Computed values

Crystal  Theory  Remark  Result
elementary step SiFI2* → SiFI* + I* at the Co/Si-terminated (110) surface of CoSi2  rev-vdW-DF2  -  Si–I distance in the transition state, breaking bond 3.54 Å; ν_imag of the transition state (magnitude, slab frozen) 12 cm-1; net charge on the adsorbate at the saddle point (Bader partitioning) -0.09 e; ZPVE correction to the forward barrier height 0.00 eV
decomposition of adsorbed SiBrI3 to adsorbed SiBrI2 and adsorbed I on silicon-terminated HfSi(210) (indexed with b < c < a)  rev-vdW-DF2  it probably has a faster way to split; a reactant or product has no intact minimum  Si–I distance in the transition state, breaking bond 3.30 Å; ν_imag of the transition state (magnitude, slab frozen) 17 cm-1; net charge on the adsorbate at the saddle point (Bader partitioning) -1.40 e